{"compound": "V2AlC", "space_group": "P63/mmc", "system": "Sn on V's site", "method": "r²SCAN", "Sn magnetic moment [μ_B]": 0, "trace of the relaxation volume tensor [Å3]": 9.3, "d_min(Sn-C) [Å]": 2.32, "d_min(Sn-Al) [Å]": 2.68, "d_min(Sn-V) [Å]": 2.90}